Relaxed structures from a DFT study of N2O adsorbed on Ir(111) precovered with 2.9 CH2CHCH2 per nm²

They can include metastable forms and reference structures, such as a clean host or a free molecule. Learned potentials proposed many of the starting structures, and made any amorphous part.

A slab (C9H15Ir96N2O), relaxed in rev-vdW-DF2 with the first 64 atoms held:
123
Lattice="10.9144 0 0 -5.4572 9.4522 0 0 0 27.5" pbc="T T F"
Ir 1.364 0.788 6
Ir 4.093 0.788 6
Ir 6.822 0.788 6
Ir 9.55 0.788 6
Ir 0 3.151 6
Ir 2.729 3.151 6
Ir 5.457 3.151 6
Ir 8.186 3.151 6
Ir -1.364 5.514 6
Ir 1.364 5.514 6
Ir 4.093 5.514 6
Ir 6.822 5.514 6
Ir -2.729 7.877 6
Ir 0 7.877 6
Ir 2.729 7.877 6
Ir 5.457 7.877 6
Ir 0 0 8.228
Ir 2.729 0 8.228
Ir 5.457 0 8.228
Ir 8.186 0 8.228
Ir -1.364 2.363 8.228
Ir 1.364 2.363 8.228
Ir 4.093 2.363 8.228
Ir 6.822 2.363 8.228
Ir -2.729 4.726 8.228
Ir 0 4.726 8.228
Ir 2.729 4.726 8.228
Ir 5.457 4.726 8.228
Ir -4.093 7.089 8.228
Ir -1.364 7.089 8.228
Ir 1.364 7.089 8.228
Ir 4.093 7.089 8.228
Ir 0 1.575 10.456
Ir 2.729 1.575 10.456
Ir 5.457 1.575 10.456
Ir 8.186 1.575 10.456
Ir -1.364 3.938 10.456
Ir 1.364 3.938 10.456
Ir 4.093 3.938 10.456
Ir 6.822 3.938 10.456
Ir -2.729 6.301 10.456
Ir 0 6.301 10.456
Ir 2.729 6.301 10.456
Ir 5.457 6.301 10.456
Ir -4.093 8.665 10.456
Ir -1.364 8.665 10.456
Ir 1.364 8.665 10.456
Ir 4.093 8.665 10.456
Ir 1.364 0.788 12.684
Ir 4.093 0.788 12.684
Ir 6.822 0.788 12.684
Ir 9.55 0.788 12.684
Ir 0 3.151 12.684
Ir 2.729 3.151 12.684
Ir 5.457 3.151 12.684
Ir 8.186 3.151 12.684
Ir -1.364 5.514 12.684
Ir 1.364 5.514 12.684
Ir 4.093 5.514 12.684
Ir 6.822 5.514 12.684
Ir -2.729 7.877 12.684
Ir 0 7.877 12.684
Ir 2.729 7.877 12.684
Ir 5.457 7.877 12.684
Ir -0.003 0.013 14.924
Ir -1.352 2.367 14.905
Ir 1.354 2.359 14.903
Ir 4.096 2.377 14.897
Ir 6.829 2.373 14.894
Ir -2.717 4.706 14.913
Ir -0.003 4.723 14.925
Ir 2.747 4.731 14.938
Ir 5.46 4.715 14.905
Ir -1.352 7.085 14.913
Ir 1.362 7.065 14.921
Ir 4.089 7.091 14.925
Ir 6.827 7.077 14.887
Ir -2.713 9.445 14.903
Ir -0.004 9.44 14.887
Ir 2.74 9.444 14.901
Ir 2.741 1.572 17.036
Ir 5.468 1.557 17.033
Ir 8.159 1.559 17.043
Ir 1.381 3.93 17.045
Ir -2.75 6.285 17.045
Ir 5.503 6.304 17.043
Ir -4.074 8.625 17.046
Ir 1.362 8.695 17.03
Ir 2.713 6.303 17.139
Ir -1.343 3.92 17.16
Ir 6.837 3.912 17.158
Ir -0.028 6.29 17.156
Ir 4.094 8.628 17.16
Ir 0.024 1.538 17.25
Ir 4.09 3.914 17.27
Ir -1.375 8.678 17.284
N 3.924 8.423 19.145
C -1.029 3.505 19.237
O 2.784 6.455 19.176
C -0.269 6.651 19.245
C -0.82 2.048 19.264
C 6.432 3.929 19.252
C 5.041 4.408 19.278
C -0.455 8.108 19.281
C 0.457 1.43 19.377
C 3.89 3.584 19.407
C -1.723 8.746 19.418
H 9.223 1.413 19.473
H 4.899 5.477 19.472
H 0.445 8.712 19.472
H -0.145 4.06 19.58
H -1.151 6.109 19.611
H 0.49 0.393 19.72
H 1.316 2.049 19.652
H 4.032 2.533 19.676
H 6.56 2.913 19.652
H 7.123 4.641 19.723
H 0.663 6.318 19.72
H -2.584 8.132 19.701
H 3.7 0.319 19.792
H -1.928 3.825 19.778
H 2.974 4.05 19.78
N 3.386 7.548 19.789

A slab (C9H15Ir96), relaxed in rev-vdW-DF2 with the first 64 atoms held:
120
Lattice="10.9144 0 0 -5.4572 9.4522 0 0 0 27.5" pbc="T T F"
Ir 1.364 0.788 6
Ir 4.093 0.788 6
Ir 6.822 0.788 6
Ir 9.55 0.788 6
Ir 0 3.151 6
Ir 2.729 3.151 6
Ir 5.457 3.151 6
Ir 8.186 3.151 6
Ir -1.364 5.514 6
Ir 1.364 5.514 6
Ir 4.093 5.514 6
Ir 6.822 5.514 6
Ir -2.729 7.877 6
Ir 0 7.877 6
Ir 2.729 7.877 6
Ir 5.457 7.877 6
Ir 0 0 8.228
Ir 2.729 0 8.228
Ir 5.457 0 8.228
Ir 8.186 0 8.228
Ir -1.364 2.363 8.228
Ir 1.364 2.363 8.228
Ir 4.093 2.363 8.228
Ir 6.822 2.363 8.228
Ir -2.729 4.726 8.228
Ir 0 4.726 8.228
Ir 2.729 4.726 8.228
Ir 5.457 4.726 8.228
Ir -4.093 7.089 8.228
Ir -1.364 7.089 8.228
Ir 1.364 7.089 8.228
Ir 4.093 7.089 8.228
Ir 0 1.575 10.456
Ir 2.729 1.575 10.456
Ir 5.457 1.575 10.456
Ir 8.186 1.575 10.456
Ir -1.364 3.938 10.456
Ir 1.364 3.938 10.456
Ir 4.093 3.938 10.456
Ir 6.822 3.938 10.456
Ir -2.729 6.301 10.456
Ir 0 6.301 10.456
Ir 2.729 6.301 10.456
Ir 5.457 6.301 10.456
Ir -4.093 8.665 10.456
Ir -1.364 8.665 10.456
Ir 1.364 8.665 10.456
Ir 4.093 8.665 10.456
Ir 1.364 0.788 12.684
Ir 4.093 0.788 12.684
Ir 6.822 0.788 12.684
Ir 9.55 0.788 12.684
Ir 0 3.151 12.684
Ir 2.729 3.151 12.684
Ir 5.457 3.151 12.684
Ir 8.186 3.151 12.684
Ir -1.364 5.514 12.684
Ir 1.364 5.514 12.684
Ir 4.093 5.514 12.684
Ir 6.822 5.514 12.684
Ir -2.729 7.877 12.684
Ir 0 7.877 12.684
Ir 2.729 7.877 12.684
Ir 5.457 7.877 12.684
Ir 0.008 0.024 14.913
Ir 8.188 -0.001 14.889
Ir -1.35 2.374 14.911
Ir 1.355 2.36 14.909
Ir 4.102 2.373 14.907
Ir 6.827 2.376 14.9
Ir -2.717 4.708 14.923
Ir -0.005 4.724 14.929
Ir 2.746 4.714 14.914
Ir 5.463 4.71 14.913
Ir -4.081 7.077 14.893
Ir -1.352 7.086 14.921
Ir 1.348 7.073 14.898
Ir 4.095 7.079 14.877
Ir -2.709 9.446 14.911
Ir -0.008 9.442 14.896
Ir 8.168 1.545 17.05
Ir 2.745 1.577 17.045
Ir 5.476 1.554 17.043
Ir 1.394 3.95 17.048
Ir 5.457 6.339 17.046
Ir 1.408 8.673 17.044
Ir -2.752 6.29 17.052
Ir 2.74 6.312 17.066
Ir -4.087 8.632 17.055
Ir 4.091 8.642 17.055
Ir -1.342 3.932 17.165
Ir 6.832 3.92 17.166
Ir 0.007 6.3 17.17
Ir 0.019 1.531 17.282
Ir 4.084 3.94 17.311
Ir -1.368 8.676 17.299
C -1.031 3.527 19.243
C -0.828 2.068 19.28
C 6.416 3.969 19.259
C 5.014 4.424 19.299
C -0.174 6.702 19.258
C -0.451 8.151 19.289
C 0.447 1.442 19.405
C 3.884 3.568 19.434
C -1.757 8.706 19.424
H 9.2 1.454 19.486
H 4.861 5.492 19.504
H 0.405 8.809 19.488
H -0.144 4.077 19.586
H 1.307 2.061 19.677
H 4.056 2.518 19.692
H 6.559 2.959 19.671
H 7.102 4.692 19.719
H -1.007 6.11 19.658
H 0.779 6.435 19.737
H -2.583 8.039 19.692
H 3.596 0.273 19.804
H 0.493 0.41 19.761
H -1.928 3.853 19.785
H 2.953 3.989 19.823
